According to LAK on r2SCAN geometries, an In atom (neighbours O at 2.07, 2.12 and 2.20 Å; H at 1.91 Å; nearest metal Zn at 2.66 Å; 1.9 Å from the defect) with the most spin in its sphere at an O vacancy holding one H (charge 0; as H on metal; the missing O was bonded to 2 In and 1 Zn; nearest metals Zn at 1.9 Å, In at 1.9 Å, In at 2.9 Å, In at 2.9 Å and Ga at 3.2 Å) in amorphous multicomponent oxide with In, Ga and Zn cations in a mole ratio of 4:2:3 (remark: not checked against measurements; a learned potential made the glass; the isotropic part lacks core polarization; this form is never the stable one in HSE06) has an isotropic ¹¹⁵In hyperfine coupling of 2841 MHz, a principal ¹¹⁵In hyperfine value (smallest in size) of 2733 MHz, a principal ¹¹⁵In hyperfine value (middle in size) of 2747 MHz and a principal ¹¹⁵In hyperfine value (largest in size) of 3043 MHz.